Simulation summary

With PBEsol on HSE06 geometries, we obtain for copper on a lattice site in diamond-cubic germanium in #227 (at the measured lattice, charge -2, spin 1/2, about Cs symmetry, nucleus: Ge with 4 Ge at 2.45 to 2.46 Å, 2.46 Å from the atom with the most spin, mean of 2 alike) (remark: probably depends on the cell's size; sensitive to the k-mesh; the isotropic part lacks core polarization) an isotropic ⁷³Ge hyperfine coupling a of -5.75 MHz and an axial ⁷³Ge hyperfine coupling b (A∥ = a + 2b) of -1.30 MHz. With r2SCAN on HSE06 geometries, we obtain for a nitrogen-on-oxygen substitution next to a nitrogen-on-oxygen substitution in rutile germanium dioxide (charge +1, spin 1/2, about C1 symmetry, nucleus: Ge with 5 O at 1.84 to 1.93 Å and 1 N at 1.93 Å, 1.93 Å from the atom with the most spin) (remark: this charge is never the stable one; the isotropic part lacks core polarization) an isotropic ⁷³Ge hyperfine coupling a of 15.5 MHz and an axial ⁷³Ge hyperfine coupling b (A∥ = a + 2b) of 0.45 MHz. With DD-PBE0 on HSE06 geometries, we obtain for C on N's site next to Ge on Al's site in wurtzite AlN in P63mc (charge -1, spin 1/2, about Cs symmetry, nucleus: Ge with 1 C at 1.91 Å and 3 N at 2.02 to 2.05 Å, part of the defect and with the most spin) (remark: this charge is never the stable one; the isotropic part lacks core polarization) an isotropic ⁷³Ge hyperfine coupling a of -504 MHz and an axial ⁷³Ge hyperfine coupling b (A∥ = a + 2b) of -10.2 MHz. Calculations on Zn on Si's site in zinc-blende SiGe in F-43m (an ordered alloy, charge 0, spin 1, about C3v symmetry, nucleus: Ge with 4 Si at 2.40 to 2.41 Å, 3.91 Å from the atom with the most spin, mean of 6 alike) with DD-PBE0 on HSE06 geometries (remark: probably depends on the cell's size; the isotropic part lacks core polarization) yield an isotropic ⁷³Ge hyperfine coupling a of -0.85 MHz and an axial ⁷³Ge hyperfine coupling b (A∥ = a + 2b) of -0.80 MHz.